* paratellurite (TeO2), (101) facet, 8.1 Å film: DFT (LDA) (remark: doubtful: it includes the strain energy of another functional's geometry) γ_surf 0.53 J/m2
* Fe2CoPt3 (P2/m, monoclinic), (001) facet, 13.0 Å film: hybrid DFT (HSE06) vacuum work function 4.79 eV
* Hg4Zn3Se2Te5 (Cm, monoclinic): optB88-vdW theoretical HOMO-LUMO energy gap ΔE_HL 0.000 eV
* Y4S3O4 (Amm2, orthorhombic): DFT (PBEsol) theoretical bandgap energy 1.98 eV
* LaPdSn (P-62m, hexagonal): DFT (r2SCAN) theoretical bandgap energy 0.00 eV
* AlZrTaO6 (P42nm, tetragonal), (100) facet, 9.3 Å film: DFT (PBEsol) ionization potential 7.72 eV
* TaNbMoAl9 (Cm, monoclinic), neutral Ta_{Al} center (next to 8 Al, 3 Mo and 1 Ta), 36-atom cell: DFT (PBEsol) average DOS within approximately ±0.4 eV of the Fermi level 0.351 states/eV per atom, net spin magnetization integrated over the cell 0.000 μB, largest on-site spin moment 0.000 μB
* TiV3 (Cmcm), (001) surface, 8.4 Å film: DFT (PBEsol) vacuum work function 4.58 eV
* Cu2HfS3 (P21/m, monoclinic), (010) facet, 3.6 Å film: r2SCAN+D3(BJ) γ_surf 0.55 J/m2
* BeCdZn2S4 (R3m, rhombohedral), neutral Cu_{i} center, 32-atom cell, from the pure elements: DFT (PBEsol) defect formation enthalpy ΔH_f 2.46 eV
* rock-salt ZnO, Ta_{Zn} center, 1 in 27: DFT (r2SCAN) a 4.318 Å, average distance from the dopant site to its 6 nearest neighbors 2.040 Å, relative change in mean atomic volume 3.561 %
* ordered InP0.5As0.5 (Pca21, orthorhombic), (100) facet, 10.9 Å film: HISS ionization potential 5.55 eV
* CaYPd4Al2 (P-6m2, hexagonal), (11-20) facet, 8.6 Å film: hybrid DFT (HSE06) vacuum work function 3.71 eV
* Ba2Bi (I4/mmm, tetragonal): DFT (r2SCAN) average DOS within approximately ±0.2 eV of the Fermi level 0.446 states/eV per atom
* CdZn3S2Te2 (Pm, monoclinic), neutral Te_{Zn} center (site 3 of 3), 32-atom cell: hybrid DFT (HSE06) mean outward relaxation of the nearest neighbours around the defect 0.257 Å, maximum host-atom displacement 0.656 Å
* BaMgBiH (P4/nmm), (100) surface, 9.4 Å film: HISS conduction band minimum below the vacuum level 1.98 eV
* Y4Pd2Ag (R-3m, rhombohedral), Co_{Pd} center, 1 in 8: r2SCAN+rVV10 (remark: doubtful: it includes the strain energy of another functional's geometry) ΔE_sub 1.71 eV
* Sc3Zn4Si2 (P-62m, hexagonal), (10-10) facet, 16.7 Å film: DFT (PBEsol) vacuum work function 3.41 eV
* IrBi3O7 (Cmcm, orthorhombic), P_{Bi} center (4-fold site), 1 in 12: DFT (PBEsol) (remark: doubtful: the cell's symmetry or starting geometry may have kept it from a lower structure) average DOS within approximately ±0.4 eV of the Fermi level 0.317 states/eV per atom
* ordered MoS0.5Te1.5 (C2/m, monoclinic): hybrid DFT (HSE06) theoretical minimum direct band gap 1.401 eV
* Sc4AuAg2In (R-3m, rhombohedral), neutral v_{Ag} center, 32-atom cell, from the pure elements: DFT (r2SCAN) defect formation enthalpy ΔH_f 1.18 eV
* CrMn2Si (P4/mmm, tetragonal), (110) facet, 3.9 Å film: PBEsol+SOC (remark: doubtful) largest on-site spin moment 1.954 μB, maximum absolute site-resolved orbital moment m_orb 0.019 μB
* CrTi2Te4 (C2/m, monoclinic), (110) facet, 7.2 Å film: CHGNet 0.3.0 (machine-learned potential) γ_surf 0.29 J/m2
* SiS2, film, in (010) orientation,, about 12 Å thick: DFT (LDA) ionization potential 6.45 eV
* mitrofanovite Pt3Te4 (R-3m, rhombohedral), Ga_{Pt} center (next to 3 Pt and 3 Te), 1 in 12: DFT (PBEsol) average DOS within approximately ±0.4 eV of the Fermi level 0.371 states/eV per atom
* RbBeCl3 (Cmc21, orthorhombic), neutral v_{Be} center, 30-atom cell: DFT (r2SCAN) theoretical max. energy gap near E_F 3.015 eV, theoretical HOMO-LUMO energy gap ΔE_HL 3.015 eV
* LaNi2O4 (I41/a), neutral La vacancy, 28-atom cell: DFT (r2SCAN) mean outward relaxation of the nearest neighbours around the defect 0.197 Å, maximum host-atom displacement 0.274 Å
* TiRu2NiAl2 (P4mm), Hf substituting for Ti, 1 in 4: vdW-DF-cx (remark: doubtful: it includes the strain energy of another functional's geometry) ΔE_sub 0.31 eV
* Ca3Mg4 (I4/mmm, tetragonal): MEAM (force field) (remark: doubtful: it relaxed to a cell whose proportions differ from the given one's by over 8%; without LO-TO splitting) highest phonon wavenumber at q = 0 (without LO–TO splitting) 225 1/cm
* laurionite-type SrHOI, (010) facet, 6.3 Å film: hybrid DFT (HSE06) slab thickness between the outermost nuclei 5.630 Å, smallest interatomic separation 0.958 Å
* Re2SSe2Te (P-1, triclinic): r2SCAN+D3(BJ) theoretical minimum direct band gap 1.198 eV
* Cd2OSe (Pnma, orthorhombic), (100) facet, 6.0 Å film: HSE03 conduction band minimum below the vacuum level 4.19 eV